HfO2 [Pca21], Zr on Hf's site next to interstitial O, charge -1, spin 1/2, about C1 symmetry, nucleus: Zr with 8 O at 2.05 to 2.32 Å, part of the defect, 4.3 Å from the atom with the most spin by hybrid DFT (HSE06) (remark: this charge is never the stable one; the electron may be partly the host's own) -> f-orbital spin population in the atom's PAW sphere 0.001 electrons